At the PBE0-D3(BJ) level, the gas-phase reaction MoF3(OH)2 → MoF2(OH)2 + F shows a bond dissociation enthalpy at 298 K of 420.3 kJ/mol and a reaction entropy at 298 K and 1 bar of 151 J/(mol K).